- bare Ru(0001) versus hydroxylated rutile SnO2(110), with 4.7 terminal OH and 4.7 bridging OH per nm², initial uptake of bis(cyclopentadienyl)ruthenium with no inhibitor, under 10 Pa of precursor: transition-state theory on r2SCAN+rVV10 (no better than guessing on published processes) (remark: this method missed its lab check on sticking probabilities; first steps on ideal surfaces, not a film's selectivity; this approach missed its lab check on selectivity; uptake on Ru(0001) may be too high) log10 of the Ru(0001)/SnO2 uptake rate ratio at 150 °C 21.1, log10 of the Ru(0001)/SnO2 uptake rate ratio at 250 °C 16.9, log10 of the Ru(0001)/SnO2 uptake rate ratio at 350 °C 14.1